{"compound": "orthorhombic B4N3P", "space_group": "Amm2, #38", "method": "rVV10", "remark": "doubtful", "effective mass of electrons [m₀]": 0.88}
{"compound": "rhombohedral Zr2TaNb2N5", "space_group": "R3m, #160", "system": "under biaxial strain of -1.5% in the (0001) plane", "method": "PET-MAD-S 1.6 (machine-learned potential)", "mean atomic volume [Å^3/atom]": 11.2}
{"compound": "trigonal GaAlBN3", "space_group": "P3m1, #156", "method": "LDA", "remark": "doubtful: it includes the strain energy of another functional's geometry", "ΔEf [eV/atom]": -1.07}
{"compound": "RuSTe", "space_group": "Cm", "method": "PET-OMat-S (machine-learned potential)", "ΔEf [eV/atom]": -0.23}
{"compound": "tetragonal HfZr3O8", "space_group": "P-4m2, #115", "method": "HSE06@PBE", "theoretical minimum direct energy gap [eV]": 6.182}
{"compound": "rhombohedral CdCoO2", "space_group": "R-3m, #166", "system": "under biaxial strain of -2.4% in the (11-20) plane", "method": "MACE-MPA-0 (machine-learned potential)", "E_strained − E_unstrained [meV/atom]": 10.91, "mean biaxial stress (tension positive) [GPa]": -6.158}
{"compound": "monoclinic LaY3O6", "space_group": "Cm, #8", "method": "PBE", "theoretical minimum direct energy gap [eV]": 4.274}
{"compound": "orthorhombic Re3B", "space_group": "Cmcm, #63", "system": "external pressure of 4 GPa", "method": "PBE", "D(E) averaged from about 0.2 eV below to about 0.2 eV above EF [states/eV per atom]": 0.565}